We ran PBEsol on Bi₄Ta₂O₁₁ (P1̄, no. 2) and found that its atomic volume is 14.4 Å³ per atom. When Pd₃Si₄ (R3̄m, no. 166) is calculated with r2SCAN, the electronic density of states near the Fermi level (within about 0.2 eV) is 0.312 states/eV per atom.